Calculated properties

We ran DFT-r2SCAN on a substitutional Ge impurity at the Si site in orthorhombic NiTiSi (Pnma, orthorhombic) (1 out of 8) and found that its average DOS within approximately ±0.4 eV of the Fermi level is 0.466 states/eV per atom.
We ran optB88-vdW on AlRu2Ti (P4/mmm, tetragonal) (remark: doubtful: the average over energy may be far from the value at the Fermi level itself, and can even change the other way) and found that its average DOS within approximately ±0.4 eV of the Fermi level is 0.534 states/eV per atom.
We ran PBE+D3(BJ) on a neutral Sn interstitial in GeSiCSn (P3m1, trigonal) (supercell of 36 atoms) and found that its average DOS within approximately ±0.4 eV of the Fermi level is 0.144 states/eV per atom.
We ran DFT-PBE on a substitutional W impurity at the Hf site in rock-salt HfN (Fm-3m, cubic) (doped with 12.5% tungsten) and found that its average DOS within approximately ±0.4 eV of the Fermi level is 0.315 states/eV per atom.
When Mo2Nb (P-3m1, trigonal) (+2.4% biaxial strain in the (0001) plane ({111} of the parent cubic lattice)) is calculated with DFT (LDA), the average DOS within approximately ±0.4 eV of the Fermi level is 0.581 states/eV per atom.
We ran DFT-PBE on a substitutional Ta impurity at the vanadium site in D022 Al3V (doped with 20% tantalum) and found that its average DOS within approximately ±0.4 eV of the Fermi level is 0.275 states/eV per atom.
We ran DFT-PBE on Sn3PbGe4Si4 (P1) and found that its average DOS within approximately ±0.4 eV of the Fermi level is 0.167 states/eV per atom.
We ran LDA (VWN) on a substitutional In impurity at the Mo site (site 1 of 2) in MoTe2 (P21/m, monoclinic) (doped with 25% indium) and found that its average DOS within approximately ±0.4 eV of the Fermi level is 0.501 states/eV per atom.
We ran WC on a neutral missing Si atom (next to 1 Mo, 5 Si, 3 Ta and 1 W) in MoWTaSi6 (Fmm2, orthorhombic) (supercell of 27 atoms) (remark: doubtful: the average over energy may be far from the value at the Fermi level itself, and can even change the other way) and found that its average DOS within approximately ±0.4 eV of the Fermi level is 0.369 states/eV per atom.
We ran DFT-PBE on Sn substituting for Al (next to 9 Al and 3 Cu) in CuAl3 (C2/m) (1 in 27) and found that its average DOS within approximately ±0.4 eV of the Fermi level is 0.343 states/eV per atom.
We ran DFT-PBEsol on a neutral missing B atom in Co2LaB2 (I4/mmm, tetragonal) (supercell of 25 atoms) and found that its average DOS within approximately ±0.4 eV of the Fermi level is 0.584 states/eV per atom.
When a substitutional Sb impurity at the Se site (site 2 of 4) in WMoTa2Se8 (Imm2, orthorhombic) (doped with 12.5% antimony) is calculated with r²SCAN+rVV10, the average DOS within approximately ±0.4 eV of the Fermi level is 0.318 states/eV per atom.